DFT results

Calculations on the gas-phase reaction e + SnF2(NH2) → NH2⁺ + SnF2 + 2e with ωB97M-V//ωB97X-D3(BJ) (remark: not checked against measurements) yield a thermochemical threshold energy at 0 K of 12.13 eV. With r2SCAN-D4//ωB97X-D3(BJ), we obtain for the gas-phase dissociative electron attachment e⁻ + SiHI2 → SiHI⁻ + I (remark: not checked against measurements) a thermochemical threshold energy at 0 K of 0.54 eV. With PBE0-D3(BJ)//ωB97X-D3(BJ), we obtain for the gas-phase dissociative ionization e⁻ + C4F10 → n-C4F9 + F⁺ + 2 e⁻ (parent molecule: decafluorobutane) a thermochemical threshold energy at 0 K of 22.53 eV. With B2GP-PLYP-D3(BJ)//ωB97X-D3(BJ), we obtain for the gas-phase DEA reaction MoF5(NH2) + e⁻ → MoF4(NH2) + F⁻ (remark: not checked against measurements) a thermochemical threshold energy at 0 K of -0.07 eV. Calculations on the gas-phase dissociative electron attachment e⁻ + mmp → CH3OCH2C(O)CH3⁻ + CH3 (parent molecule: 1-methoxy-2-methyl-2-propoxyl radical) with r2SCAN-D4//ωB97X-D3(BJ) (remark: not checked against measurements) yield a thermochemical threshold energy at 0 K of 0.69 eV. With B2GP-PLYP-D3(BJ)//ωB97X-D3(BJ), we obtain for the gas-phase dissociative electron attachment e⁻ + SnF4(NCMe) → SnF3(NCMe)⁻ (as loosely held pieces) + F (NCMe: acetonitrile) (remark: not checked against measurements) a thermochemical threshold energy at 0 K of 0.43 eV. With CCSD(T)//ωB97X-D3(BJ), we obtain for the dissociative (e,2e) reaction of gas-phase InF2Cl leading to neutral InFCl and the F⁺ ion (remark: not checked against measurements) a thermochemical threshold energy at 0 K of 21.82 eV. Calculations on the gas-phase dissociative ionization e⁻ + Ni(CO)3(PMe3) → Ni(CO)3 + PMe3⁺ + 2 e⁻ with PBE0-D3(BJ)//ωB97X-D3(BJ) (remark: not checked against measurements) yield a thermochemical threshold energy at 0 K of 9.04 eV. With ωB97M-V//ωB97X-D3(BJ), we obtain for the gas-phase DEA reaction VOBr3 + e⁻ → VBr3 + O⁻ (remark: not checked against measurements; unsure, as CCSD(T) disagrees; the double hybrid and the other functionals disagree) a thermochemical threshold energy at 0 K of 3.62 eV. With B2GP-PLYP-D3(BJ)//ωB97X-D3(BJ), we obtain for the gas-phase dissociative ionization e⁻ + InMe(SiMe3) → InMe + SiMe3⁺ + 2 e⁻ (remark: not checked against measurements) a thermochemical threshold energy at 0 K of 7.24 eV. Calculations on Cl⁻ formation from gaseous TeCl(SH) by electron-induced ion-pair dissociation, leaving Te(SH)⁺ with B2GP-PLYP-D3(BJ)//ωB97X-D3(BJ) (remark: not checked against measurements; a ground state's spin is unsure) yield a thermochemical threshold energy at 0 K of 7.48 eV. Calculations on the gas-phase dissociative electron attachment e⁻ + VCl3(NMe2) → VCl2(NMe2)⁻ + Cl with PBE0-D3(BJ)//ωB97X-D3(BJ) (remark: not checked against measurements) yield a thermochemical threshold energy at 0 K of 1.59 eV. Calculations on OH⁻ formation from CH2OH by gas-phase DEA with loss of neutral CH2 (parent molecule: hydroxymethyl radical) with ωB97M-V//ωB97X-D3(BJ) (remark: not checked against measurements) yield a thermochemical threshold energy at 0 K of 2.86 eV. Calculations on the gas-phase ion-pair formation e⁻ + Zr(MeCp) → Zr⁺ + MeCp⁻ + e⁻ with B2GP-PLYP-D3(BJ)//ωB97X-D3(BJ) (remark: not checked against measurements; a ground state's spin is unsure; an electronic state is unsure; an atom's spin-orbit lowering may be too small) yield a thermochemical threshold energy at 0 K of 8.77 eV. With r2SCAN-D4//ωB97X-D3(BJ), we obtain for the gas-phase dissociative ionization e⁻ + SiH3Ph → SiH3⁺ + Ph + 2 e⁻ (remark: not checked against measurements) a thermochemical threshold energy at 0 K of 12.14 eV. Calculations on the gas-phase ion-pair formation e⁻ + Sn(vinyl) → Sn⁺ + C2H3⁻ + e⁻ with B2GP-PLYP-D3(BJ)//ωB97X-D3(BJ) (remark: not checked against measurements) yield a thermochemical threshold energy at 0 K of 9.15 eV.